CaSrNBr (P63mc) was studied in r2SCAN+D4, where its mean electron effective mass equals 0.71 m_e.